Simulation summary

According to transition-state theory on PBEsol with r2SCAN+rVV10's prefactor, a single W adatom on Cu(111) with 0.25 ML Al substituted into the top layer (remark: not checked against measurements; functionals disagree on its spin; the added element's arrangement is assumed; the prefactor is assumed, and may be tenfold off) has a rate per path of exchange with a surface atom (25 °C) of 18 s⁻¹, a rate per path of exchange with a surface atom (100 °C) of 2800 s⁻¹, a rate per path of exchange with a surface atom (250 °C) of 840000 s⁻¹ and a rate per path of exchange with a surface atom (400 °C) of 2e+07 s⁻¹.